Simulation summary

According to PBEsol on r²SCAN+rVV10 geometries, a substrate-free HfO2 film with a thickness of 6 cation layers, cut parallel to the (100) plane of the polar Pca21 crystal (c as the polar axis, biaxial strain of -3%, no adsorbates) (remark: not checked against measurements) has a surface energy (mean of both faces, relative to the equally strained crystal) of 1.68 J/m2, an energy relative to the bulk monoclinic (P21/c) phase without strain of 554.5 meV per cation, an energy of the equally strained crystal that it was cut from relative to the bulk monoclinic (P21/c) phase without strain of 138.9 meV per cation and a magnitude of the difference between its faces' vacuum levels of 0.00 eV. According to r²SCAN on r²SCAN+rVV10 geometries, a free-standing (101)-oriented anatase TiO2 film (I41/amd, 4 cation layers thick) ((2×1) cell, 1 H2O(ads)/39 Å² on each side) (remark: the same calculation in r2SCAN+rVV10 missed its lab check) has a surface energy (mean of both faces, relative to the crystal and free H2O at 0 K) of 0.29 J/m2 and an energy change from the bare film (per H2O taken up, negative if favorable) of -0.907 eV. At the r²SCAN+rVV10 level, a substrate-free ZrO2 film with a thickness of 4 cation layers, cut parallel to the (100) plane of the polar Pca21 crystal (polarization axis c, lattice free to relax in plane, areas based on the as-cleaved geometry, adsorbate-free) (remark: not checked against measurements) shows a surface energy (mean of both faces) of 2.08 J/m2, an energy relative to the bulk monoclinic (P21/c) phase of 871.6 meV per cation, an energy of the crystal that it was cut from relative to the bulk monoclinic (P21/c) phase of 34.8 meV per cation and a magnitude of the difference between its faces' vacuum levels of 0.38 eV. According to LDA on rescaled PBEsol geometries, a (855)-oriented surface of molybdenum (space group Im-3m, no. 229) (unreconstructed (211) vicinal) (remark: not checked against measurements) has a surface energy of 3.47 J/m2. Measurements on Mo (bcc, Im-3m) find a mean surface energy of 2.2 J/m². At the LDA on r²SCAN+rVV10 geometries level, an unsupported (100) thin film of β-phase (C2/m) Ga2O3 with a thickness of 6 cation layers (indices based on a 12.2 × 3.0 × 5.8 Å unit cell, 2×1 supercell, coverage of 2 H2O per 35 Å² on each side) (remark: the same calculation in r2SCAN+rVV10 missed its lab check) shows a surface energy (mean of both faces, relative to the crystal and free H2O at 0 K) of -0.15 J/m2 and an energy change from the bare film (per H2O taken up, negative if favorable) of -1.022 eV. According to LDA on r²SCAN+rVV10 geometries, an unsupported (111) nanosheet comprising 5 cationic layers of m-Hf0.5Zr0.5O2 (P21/c) (alternating Hf/Zr layers, NH substituted for O at 4 site(s) per 49 Å² cell on each side) (remark: not checked against measurements) has a surface energy (mean of both faces, relative to the crystal and free NH3 and H2O at 0 K) of 2.89 J/m2, an energy relative to the bulk monoclinic (P21/c) phase and free NH3 and H2O at 0 K of 884.8 meV per cation and an energy change from the bare film (per O replaced by NH, taking up NH3 and giving off H2O, negative if favorable) of 1.005 eV. At the PBEsol level, the (4 3 -1) surface plane of molybdenum disilicide (C11b structure, unreconstructed, vicinal to (110), lowest-energy edge termination in PBEsol at midway chemical potentials, whose least coordinated atom is Si with 5 neighbours, stoichiometric) (remark: not checked against measurements) shows a surface energy of 2.55 J/m2. According to optB88-vdW//rev-vdW-DF2, the (101) surface of IrSi (space group Pnma) (outer planes as cut: Si/Si/Ir2/Ir at depths of 0.0/0.5/0.7/2.4 Å, axes: 5.6 × 3.3 × 6.3 Å) (remark: not checked against measurements) has a surface energy of 2.05 J/m2. At the PBEsol on r²SCAN+rVV10 geometries level, a free-standing (110) film of 11 cation layers cut from zinc blende (F-43m) GaN (indices in the a, b, c = 4.5, 4.5, 4.5 Å setting, adsorbate-free) (remark: not checked against measurements) shows a surface energy (mean of both faces) of 1.94 J/m2, an energy relative to the bulk wurtzite (P63mc) phase of 326.8 meV per cation, an energy of the crystal that it was cut from relative to the bulk wurtzite (P63mc) phase of 11.9 meV per cation and a magnitude of the difference between its faces' vacuum levels of 0.00 eV. According to r²SCAN+rVV10 on rescaled PBEsol geometries, a (430)-oriented surface of ruthenium aluminide (space group Pm-3m, no. 221) (unreconstructed, vicinal to (110), second most stable step-edge termination (PBEsol, mid-range chemical potentials), lowest-coordinated atom 8-fold Ru, deficit of 0.5 Al atoms per period relative to bulk plus terraces) (remark: not checked against measurements; run without spin, though a magnetic state lies lower) has a surface energy (chemical potentials midway between the pure elements' limits) of 3.15 J/m2. At the one-shot HSE06 on r²SCAN+rVV10 orbitals and geometries level, a free-standing (110) film of 8 cation layers cut from cubic (fluorite, Fm-3m) CeO2 (with 1 × (O replaced by 2 F) on each face per 42 Å² cell) (remark: not checked against measurements) shows a surface energy (mean of both faces, relative to the crystal and free HF and H2O at 0 K) of 0.27 J/m2, an energy relative to the bulk cubic (fluorite, Fm-3m) phase and free HF and H2O at 0 K of 88.3 meV per cation, an energy change from the bare film (per O replaced by 2 F, taking up HF and giving off H2O, negative if favorable) of -2.315 eV and a change in ionisation energy from the bare film (from the bulk band edge, mean of both faces) of 2.33 eV. According to RPBE on rescaled PBEsol geometries, the (6 -1 1) surface plane of nickel monoaluminide (space group Pm-3m, no. 221) (unreconstructed, vicinal to Al-ended (100), third lowest-energy edge termination in PBEsol at midway chemical potentials, whose least coordinated atom is Al with 4 neighbours, with 1 more Al atom per period than the crystal and its terraces would have) (remark: not checked against measurements) has a surface energy (chemical potentials midway between the pure elements' limits) of 2.19 J/m2. According to optB88-vdW//rev-vdW-DF2, a (10-11)-oriented surface of Al5W (space group P6322, no. 182) (outer planes as cut: Al/Al/Al/Al at depths of 0.0/0.3/0.6/1.0 Å, number 3 by rising energy of 3 such terminations, which differ deeper down) (remark: not checked against measurements) has a surface energy (at mid-range chemical potentials) of 1.45 J/m2. According to optB88-vdW//rev-vdW-DF2, the (011) surface of TiSi2 (space group Fddd) (outer planes as cut: Si2/Ti2/Si2/Si2 at depths of 0.0/1.0/1.9/3.0 Å, axes: 4.8 × 8.3 × 8.5 Å) (remark: not checked against measurements; in this method the crystal is unstable against its neighbouring phases) has a surface energy of 1.94 J/m2. At the r²SCAN+rVV10 level, an unsupported ZnO(100) film (NaCl structure, Fm-3m, 12 cation layers) (clean surface) (remark: not checked against measurements) shows a surface energy (mean of both faces) of 1.08 J/m2, an energy relative to the bulk wurtzite (P63mc) phase of 250.1 meV per cation, an energy of the crystal that it was cut from relative to the bulk wurtzite (P63mc) phase of 148.0 meV per cation and a magnitude of the difference between its faces' vacuum levels of 0.00 eV. According to LDA on r²SCAN+rVV10 geometries, an isolated Al2O3(100) slab of 5 cation layers built from the θ phase (C2/m) (indices in the a, b, c = 11.8, 2.9, 5.6 Å setting, adsorbate-free) (remark: not checked against measurements) has a surface energy (mean of both faces) of 1.26 J/m2, an energy relative to the bulk α (corundum, R-3c) phase of 384.3 meV per cation, an energy of the crystal that it was cut from relative to the bulk α (corundum, R-3c) phase of 127.8 meV per cation and a magnitude of the difference between its faces' vacuum levels of 2.47 eV.